## AlIn2B3N6 [P31m, no. 157]
HSE06@PBE results
calculated band gap: 3.19 eV

## Ga2Al2Sb3As [R3m, no. 160]
PBE results
remark: doubtful: the cell and its end members may not have kept one structure
energy of mixing from GaAlSb2 and GaAlAs2 in the R3m structure: 19.98 meV/atom

## YSc2InN4 [I-4m2], (100) surface, 4.6 Å film
PW91 results
ionization potential: 3.35 eV

## CeZr3O8 [Pm-3m, no. 221]
RPBE results
hole mass (harmonic mean over directions): 1.603 m_e

## AgCuNiAl [F-43m, no. 216], point defect Ge_Al, 1 in 8
PBE results
density of states within about 0.4 eV of the Fermi level: 0.411 states/eV per atom

## HfZrS3Se [Cm]
LDA results
remark: doubtful
mean electron effective mass: 0.52 electron masses

## In3Al2PAs4 [R3m, no. 160]
PBE results
elastic constant C44: 26.75 GPa
Poisson's ratio (Hill average): 0.272
Vickers hardness (empirical estimate): 4.636 GPa
longitudinal speed of sound in a polycrystal: 4.628 km/s
transverse speed of sound in a polycrystal: 2.590 km/s
elastic Debye temperature: 288.1 K

## LiBi [P4/mmm]
PBEsol results
volume: 23.1 Å³ per atom

## AgCu (11-20) surface [P3m1, no. 156], 5.5 Å film
LDA results
work function: 4.69 eV

## Co3Ge2 [P-6m2], (11-20) surface, 5.9 Å film
PBE results
density of states within about 0.2 eV of the Fermi level: 1.085 states/eV per atom
spin polarisation near the Fermi level: -49.24 %
largest spin moment on one atom: 1.130 μB

## ScInN2 (11-20) surface [R-3m, no. 166], 4.9 Å film
PBEsol results
mean distance to the nearest neighbour: 2.187 Å
distance between the film's outermost nuclei: 3.282 Å
shortest distance between two atoms: 2.088 Å

## argutite (GeO2), (100) facet, 6.7 Å film
LAK results
electron affinity: 6.10 eV

## RuNiAl2 (110) surface [P4/mmm, no. 123], 4.2 Å film
PBE results
remark: doubtful: it includes the strain energy of another functional's geometry
surface energy: 2.06 J/m²

## TaNb3C4 [Pmm2, no. 25], point defect Mo_Ta, 1 in 4
r²SCAN results
density of states within about 0.4 eV of the Fermi level: 0.226 states/eV per atom

## Cd2ZnS3 (100) surface [C2, no. 5], 6.0 Å film
PBEsol results
ionization potential: 5.95 eV

## MoGeSi [Cmcm, no. 63], point defect W_Mo, 8.33% W
PBE results
lattice constant a: 4.642 Å
lattice constant b: 8.074 Å
lattice constant c: 4.635 Å
mean distance from the doped site to its 10 nearest neighbours: 2.681 Å
change in volume per atom: 0.044 %